First-principles data

When SnHfO3 (space group R3m) is calculated with LAK, the formation energy per atom is -2.8 eV atom⁻¹.

When In2At3 (space group I41/amd) is calculated with DFT-PBEsol, the formation energy per atom is -0.4 eV atom⁻¹.

When NbRh4Al5 (space group P4/mmm) is calculated with DFT (LDA), the formation energy per atom is -0.9 eV atom⁻¹.

We ran PBEsol+D3(BJ) on KNa2TlBr3Cl (space group Pm) (remark: doubtful: it includes the strain energy of another functional's geometry) and found that its formation energy per atom is -1.6 eV atom⁻¹.

When Rb4BeP2 (space group R-3m) is calculated with DFT-PBEsol, the formation energy per atom is -0.3 eV atom⁻¹.

We ran DFT-PBEsol on RbNaAuSb (space group Ama2) and found that its formation energy per atom is -0.4 eV atom⁻¹.

When MgSnZn2O4 (space group Pmm2) is calculated with hybrid DFT (HSE06) (remark: doubtful: it includes the strain energy of another functional's geometry), the formation energy per atom is -1.6 eV atom⁻¹.

When Y2H2ClI3 (space group P3m1) is calculated with r2SCAN+D3(BJ), the formation energy per atom is -1.7 eV atom⁻¹.

We ran hybrid DFT (HSE06) on TiNbWAl (space group I4/mmm) and found that its formation energy per atom is -0.3 eV atom⁻¹.

When Na2TeO4 (space group I4/mmm) is calculated with LAK (remark: doubtful: it includes the strain energy of another functional's geometry), the formation energy per atom is -1.6 eV atom⁻¹. Measurements on Na2TeO4 (phase not stated) find a formation enthalpy of -1270.7 kJ/mol (298 K).

When NaCu3TiS4 (space group P-43m) is calculated with DFT-PBEsol, the formation energy per atom is -0.8 eV atom⁻¹.

We ran SevenNet-0 (machine-learned potential) on MgPtH4 (space group Immm) (remark: doubtful: it relaxed to a cell whose proportions differ from the given one's by over 8%) and found that its formation energy per atom is -0.3 eV atom⁻¹.